Simulation summary

Nb4N5 deposited on Cd2SeTe(001)
functional: r²SCAN with HSE06 band edges
remark: this method failed its lab check
n-type SBH: 0.09 eV
p-type SBH: 1.01 eV